Computed values

[PET-OMAD-S (machine-learned potential)] cubic K2TeCl6 (remark: without LO-TO splitting): highest-frequency Γ mode without LO–TO splitting = 292 1/cm; vs experiment: K2TeCl6 (phase not stated): highest zone-centre phonon 301 cm⁻¹ (Raman-active A1g Te-Cl stretch, IR and Raman)
[PBEsol] HfVSe4 [P2/m], biaxial ε∥ = -1.5%, (100) plane (remark: doubtful: the average over energy may be far from the value at the Fermi level itself, and can even change the other way): density of states within about 0.2 eV of the Fermi energy = 0.452 states/eV per atom, spin polarisation of the electronic states near the Fermi level = 60.83 %
[r2SCAN] wurtzite MgO [P6_3mc], biaxial ε∥ = +2%, (11-20) plane: harmonic mean of the directional hole effective masses = 1.099 m0
[SCAN] TiAlSc2O6 [R32]: magnetic moment per atom = 0.10 μ_B/atom
[SevenNet-l3i5 (machine-learned potential)] NbRu3O8 [Cmmm], +1% biaxial strain in the (100) plane: V/N = 11.3 Å³ per atom
[LDA] Co2Ni3Si10 [Immm], ε_[100] = -3%, uniaxial (remark: doubtful: the average over energy may be far from the value at the Fermi level itself, and can even change the other way): density of states within about 0.4 eV of the Fermi energy = 0.172 states/eV per atom
[PBEsol] FeRhPdAl [Pmmm] (remark: not the ground state): lowest optical phonon frequency at Γ (imaginary shown as negative) = 56.86 1/cm
[LDA] W6C5 [C2/m]: calculated density = 16.43 g/cm^3, mean nearest-neighbor separation = 2.133 angstrom, a-axis lattice constant = 5.247 angstrom, b = 9.089 angstrom, c-axis lattice parameter = 5.226 angstrom, angle β between the conventional lattice vectors a and c = 109.4 degrees
[PBEsol] Cd3InScO6 [R3m], under 10 GPa: harmonic mean of the directional hole effective masses = 1.152 m0
[r2SCAN+rVV10] Ni4GeSi3 [R3], +3% biaxial strain in the (10-10) plane, other dimensions held: density of states within about 0.2 eV of the Fermi energy = 0.371 states/eV per atom
[SevenNet-0 (machine-learned potential)] LiCdF3 [Pm-3m]: arithmetic mean of the Voigt and Reuss shear moduli = 14.13 GPa, VRH-averaged elastic modulus E = 39.20 GPa, elastic stiffness c11 = 111.5 GPa, elastic stiffness c12 = 31.26 GPa, elastic stiffness c44 = 5.75 GPa
[EAM (force field)] FeCo2Ni [C2/m]: lowest optical phonon frequency at Γ (imaginary shown as negative) = 122.0 1/cm
[PBEsol] CaPb2Zr3O9 [Amm2], ε_[010] = +2%, uniaxial: a-axis lattice constant = 12.24 angstrom, b = 5.935 angstrom, c-axis lattice parameter = 5.949 angstrom, calculated density = 6.702 g/cm^3, mean nearest-neighbor separation = 2.084 angstrom, shortest center-to-vertex distance in the Pb coordination polyhedron = 2.324 angstrom
[revPBE] Ba2ZrNbO6 [P4/mmm], -4.5% uniaxial strain along [001], other dimensions held: density of states within about 0.2 eV of the Fermi energy = 0.209 states/eV per atom, strain energy per atom = 30.78 meV per atom, σ_uniaxial (tensile > 0) = -16.07 GPa
[PBEsol] Ta2Se3S, sheet: mean nearest-neighbor separation = 2.531 angstrom, geometric thickness (center to center of the outermost atoms) = 3.352 angstrom, a-axis lattice constant = 6.821 angstrom, average distance from the Ta site to its 6 nearest neighbors = 2.553 angstrom
[LAK] Th2BiPTe2 [P-4m2]: density of states within about 0.2 eV of the Fermi energy = 0.379 states/eV per atom